Calculated properties

formula & symmetry & case & functional & remark & result \\
\hline
ScIrH6 & R-3m & - & r2SCAN meta-GGA & - & ΔEf -0.31 eV atom⁻¹ \\
MoAu3P2 & Cm & - & r2SCAN+rVV10 & - & magnetic moment 0.00 μB/atom \\
SiB5C & C2/m & (001) surface & r2SCAN meta-GGA & may be polar & γ_surf 2.70 J m-2 \\
In2SnO4 & P-3 & - & r2SCAN+rVV10 & - & atomic volume 14.3 A^3/atom \\
NaLiTi2H2F12 & C2/c & - & r2SCAN meta-GGA & - & calculated density 2.63 g/cm^3; energy relative to competing phases -6 meV atom⁻¹; atomization energy per atom 4.65 eV atom⁻¹ \\
FeBeB2 & Amm2 & - & DFT (PBEsol) & the magnetic order is undecided & magnetic moment 0.00 μB/atom \\
Mn(O2)(SO4)·4H2O & C2/c & - & r2SCAN+U+rVV10 & - & magnetic moment 0.00 μB/atom \\
Sr5GeAs2 & Pbam & - & r2SCAN meta-GGA & - & atomic volume 33.0 A^3/atom \\
LuNiO2 & C2/m & - & r2SCAN+U & - & ΔEf -2.46 eV atom⁻¹ \\
Ti15Mn8Co8Ga & F-43m & - & r2SCAN meta-GGA & - & atomic volume 12.8 A^3/atom \\
Fe2GaB2 & I41/amd & - & r2SCAN meta-GGA & - & computed bandgap energy 0.00 eV \\
Mg2InO4 & P1 & - & r2SCAN meta-GGA & the magnetic order is undecided & magnetic moment 0.05 μB/atom \\
Sr5La2Sc2Ti4V2Sb2O17 & I4/mmm & - & r2SCAN meta-GGA & - & calculated density 5.49 g/cm^3; energy relative to competing phases 39 meV atom⁻¹; atomization energy per atom 6.21 eV atom⁻¹; total DOS at the Fermi energy 0.14 per eV per atom \\
PdAu(111) slab & I4_1/amd & - & r2SCAN meta-GGA & - & workfunction 5.14 eV \\
FeGaN2 & I-42d & - & r2SCAN meta-GGA & - & ΔEf -0.34 eV atom⁻¹ \\
Cs4SnGe8 & Cm & - & r2SCAN meta-GGA & - & atomic volume 38.2 A^3/atom \\